DFT results

La2CdSi (space group Amm2), (010) surface, 9.1 Å film by PBE+D3(BJ) -> density of states within about 0.2 eV of the Fermi level 1.195 states/eV per atom
monoclinic MoReS₂Te₂ (space group Cm) by PET-OMAD-S (machine-learned potential) (remark: doubtful: it includes the strain energy of another functional's geometry) -> energy of formation -0.35 eV per atom
monoclinic MgBe₃O₄ (space group Cm), (010)-oriented surface, 4.3 Å thick film by DFT-PBE -> electron affinity 2.18 eV
monoclinic ordered Hf₀.₅Zr₀.₅S₂ (space group P2/m), nanosheet, layer count 1 by PBE+D3(BJ) (remark: doubtful) -> mean electron mass 0.40 electron masses
KSbSe2 (space group P2/c), (001) surface, 6.3 Å film by HSE06@PBE -> electron affinity 3.59 eV
orthorhombic ordered Hf₀.₅Zr₀.₅O₂ (space group Pmmn), (100)-oriented surface, 3.6 Å thick film by DFT-PBE -> surface energy 0.86 J/m²
monoclinic GeBiSbTe₄ (space group P2₁/m), nanosheet, layer count 1 by HSE06@PBE -> ionization potential 5.17 eV
scheelite-type ZrGeO₄, (001)-oriented surface, 7.9 Å thick film by DFT-PBE -> theoretical band gap 3.95 eV